Simulation summary

When Mg2Ag3In in No. 15 is calculated with r2SCAN meta-GGA, the mean Bader charge (Mg) is 1.51 e, the mean Bader charge (Ag) is -1.02 e and the mean Bader charge (In) is 0.03 e.
When Ca3Cu4Zn4 in No. 217 is calculated with r2SCAN meta-GGA, the mean Bader charge (Ca) is 1.37 e, the mean Bader charge (Cu) is -0.54 e and the mean Bader charge (Zn) is -0.49 e.